DFT results

Formula, Symmetry, Method, Remark, Energy relative to the composition-weighted average of HfRh2Zn and HfRh2Ga in their Fm-3m forms [meV atom⁻¹]
Hf3Rh6ZnGa2, Immm, GGA-PBEsol, doubtful: the cell and its end members may not have kept one structure, -1.273